First-principles data

* L12 NbRu3, Au substitutional on Ru, 1 in every 24 substituted: SG4 (remark: doubtful: it includes the strain energy of another functional's geometry) substitutional energy -0.21 eV
* rhombohedral ordered Mg0.5Hg0.5S (#166), I substitutional on S, 1 in every 14 substituted: PET-OMat-S (machine-learned potential) substitutional energy 0.60 eV
* tetragonal Mg2Cd3HgTe6 (#115), Be substitutional on Mg, 1 in every 8 substituted: r2SCAN+rVV10 substitutional energy 1.45 eV
* hexagonal Nb4VN5 (#187), C substitutional on N (site 2 of 3), 1 in every 20 substituted: HSE06 substitutional energy 2.00 eV
* tetragonal TiAlN2 (#122), Ga substitutional on Al, 1 in every 8 substituted: HSE06 (remark: doubtful: the cells may differ in a second way, such as a distortion that only some of them made, so their differences needn't come from the stated change) substitutional energy 1.68 eV
* Na2PdO3 (C2/m), Li substituting for Na (site 2 of 3), 1 in 12: PBEsol substitutional energy -0.92 eV
* tetragonal NpOS (#129), P substitutional on S, 1 in every 8 substituted: PET-OMat-S (machine-learned potential) substitutional energy 1.92 eV
* HfZrSe2Te2 (P3m1), In substituting for Zr (site 1 of 2), 1 in 6: HSE06+D3(BJ) substitutional energy 3.37 eV
* MgO2 (Pa-3), Al substituting for Mg, 1 in 16: HSE06 (remark: doubtful: it includes the strain energy of another functional's geometry) substitutional energy 2.48 eV
* Ga4N2PAs (Amm2), Sb substituting for As, 1 in 6: PET-MAD-S 1.6 (machine-learned potential) substitutional energy 1.62 eV
* monoclinic SbTe5 (#10), P substitutional on Sb, 1 in every 4 substituted: LDA (remark: doubtful: it includes the strain energy of another functional's geometry) substitutional energy 1.35 eV
* tetragonal Y2Sc2CSb2 (#139), Ge substitutional on Sb, 1 in every 10 substituted: PBEsol substitutional energy 0.33 eV